First-principles data

La6GaSb2, (10-10) film, about 15 Å thick (on the ordered crystal's own axes) | DFT (PBEsol) | lattice parameter along the a axis: 4.373 Å | b-axis length: 8.514 Å | average nearest-neighbor distance: 3.157 Å | thickness t measured between outermost atomic centres: 12.93 Å
ordered Ge₀.₅Si₀.₅O₂ (No. 82), In_Si, 20% In | DFT (r2SCAN) | lattice parameter along the a axis: 5.098 Å | cell length c: 7.467 Å | average distance from the dopant site to its 4 nearest neighbors: 2.019 Å | atomic volume change ΔΩ/Ω0: 5.999 %
CdInAlSe₄ (No. 82), S_Se, 1 in 20 | DFT (r2SCAN) | lattice parameter along the a axis: 5.975 Å | cell length c: 10.92 Å | average distance from the dopant site to its 3 nearest neighbors: 2.442 Å | atomic volume change ΔΩ/Ω0: -0.608 %
HgGa₂Se₂Te₂ (No. 5), Sb_Te, 1 in 10 | DFT (r2SCAN) | lattice parameter along the a axis: 8.328 Å | b-axis length: 11.33 Å | cell length c: 5.984 Å | average distance from the dopant site to its 3 nearest neighbors: 2.663 Å | atomic volume change ΔΩ/Ω0: 0.189 %
inverse spinel Fe₃O₄, Pb_Fe (4-fold site), 16.7% Pb | DFT (r2SCAN) | lattice parameter along the a axis: 8.690 Å | average distance from the dopant site to its 4 nearest neighbors: 2.169 Å | atomic volume change ΔΩ/Ω0: 8.727 %
V₂MoMn (No. 123), Cu_Mn, 1 in 8 | DFT (r2SCAN) | lattice parameter along the a axis: 4.190 Å | cell length c: 2.980 Å | average distance from the dopant site to its 8 nearest neighbors: 2.634 Å | atomic volume change ΔΩ/Ω0: 0.414 %
Pt₂Pd₄In (No. 12) | DFT (r2SCAN) | lattice parameter along the a axis: 8.720 Å | b-axis length: 3.964 Å | cell length c: 6.381 Å | mass density: 14.19 g/cm^3 | average nearest-neighbor distance: 2.768 Å | conventional-cell β: 99.16 °
La₂AgGa₁₀ (No. 12) | DFT (r2SCAN) | lattice parameter along the a axis: 6.387 Å | b-axis length: 6.375 Å | cell length c: 13.18 Å
RuGa (No. 123), In_Ga, under -1.5% of biaxial strain in the (001) plane, 25% In | DFT (PBEsol) | lattice parameter along the a axis: 2.946 Å | cell length c: 3.165 Å | average distance from the dopant site to its 8 nearest neighbors: 2.616 Å | atomic volume change ΔΩ/Ω0: 4.204 %
Cs₂SbSnH (No. 2) | DFT (PBEsol) | lattice parameter along the a axis: 4.512 Å | b-axis length: 7.326 Å | cell length c: 11.50 Å
Ca₃Bi₂Sb (No. 193) | DFT (r2SCAN) (remark: doubtful: the k-mesh, or the interpolation on it, may be too coarse) | lattice parameter along the a axis: 8.368 Å | cell length c: 6.756 Å
Pd₂Si (No. 157), Re_Si (site 2 of 2), 1 in 9 | DFT (r2SCAN) | lattice parameter along the a axis: 6.655 Å | cell length c: 3.353 Å | average distance from the dopant site to its 9 nearest neighbors: 2.657 Å | atomic volume change ΔΩ/Ω0: 1.226 %
RbFeS₂ (No. 71), Mn_Fe, 1 in 8 | DFT (r2SCAN) | lattice parameter along the a axis: 5.434 Å | b-axis length: 6.945 Å | cell length c: 11.51 Å | average distance from the dopant site to its 4 nearest neighbors: 2.222 Å | atomic volume change ΔΩ/Ω0: 0.249 %
Hf3ZrN2 (C2/m), C substituting for N (next to 4 Hf and 2 Zr), 1 in 12 | DFT (r2SCAN) | lattice parameter along the a axis: 11.83 Å | b-axis length: 3.245 Å | cell length c: 11.23 Å | average distance from the dopant site to its 6 nearest neighbors: 2.285 Å | atomic volume change ΔΩ/Ω0: 0.450 %
Ca₅P₈ (No. 12), K_Ca (site 1 of 3), 1 in 10 | DFT (r2SCAN) | lattice parameter along the a axis: 6.973 Å | b-axis length: 11.79 Å | cell length c: 7.600 Å | average distance from the dopant site to its 8 nearest neighbors: 3.183 Å | atomic volume change ΔΩ/Ω0: 2.033 %
ordered Ga₁.₅Al₁.₅N₂P (No. 156) | DFT (r2SCAN) | lattice parameter along the a axis: 3.352 Å | cell length c: 16.72 Å
Ca₅As₄P₄ (No. 12), Bi_As, 1 in 8 | DFT (r2SCAN) | lattice parameter along the a axis: 7.095 Å | b-axis length: 12.32 Å | cell length c: 7.690 Å | average distance from the dopant atom to the nearest neighboring atom: 2.587 Å | atomic volume change ΔΩ/Ω0: 2.657 %
Sc₃VRu₄ (No. 123), Zr_Sc (14-fold site), 1 in 12 | DFT (r2SCAN) | lattice parameter along the a axis: 3.128 Å | cell length c: 12.73 Å | average distance from the dopant site to its 14 nearest neighbors: 2.930 Å | atomic volume change ΔΩ/Ω0: 0.506 %
Mn₂Au₉Ag (No. 123), In_Au (site 4 of 4), 1 in 18 | DFT (PBEsol) (remark: not the ground state) | lattice parameter along the a axis: 4.047 Å | cell length c: 12.28 Å | average distance from the dopant site to its 12 nearest neighbors: 2.898 Å | atomic volume change ΔΩ/Ω0: 0.912 %
Ti₂CrCo (No. 225), Zr_Ti, 1 in 16 | DFT (r2SCAN) (remark: doubtful) | lattice parameter along the a axis: 6.061 Å | average distance from the dopant site to its 8 nearest neighbors: 2.669 Å | atomic volume change ΔΩ/Ω0: 1.877 %
Cu₂SiS₃, (010)-oriented film, about 11 Å thick (on the ordered crystal's own axes) | DFT (PBEsol) | lattice parameter along the a axis: 3.634 Å | b-axis length: 5.203 Å | average nearest-neighbor distance: 2.143 Å | thickness t measured between outermost atomic centres: 9.103 Å
PtNiCu2 (P4mm) | DFT (PBEsol) | lattice parameter along the a axis: 2.669 Å | cell length c: 6.788 Å | mass density: 13.08 g/cm^3 | average nearest-neighbor distance: 2.495 Å | average distance between Cu and its 12 nearest neighbours: 2.565 Å
Co4Ga3Sn (R-3m), Si substituting for Sn, 1 in 4 | DFT (r2SCAN) (remark: doubtful) | lattice parameter along the a axis: 4.101 Å | cell length c: 20.18 Å | average distance from the dopant site to its 8 nearest neighbors: 2.404 Å | atomic volume change ΔΩ/Ω0: -2.348 %
SrZrAs₂O₈ (No. 12), Ge_As, 1 in 6 | hybrid DFT (HSE06) | lattice parameter along the a axis: 8.695 Å | b-axis length: 5.609 Å | cell length c: 7.534 Å | average distance from the dopant site to its 4 nearest neighbors: 1.750 Å | atomic volume change ΔΩ/Ω0: 0.421 %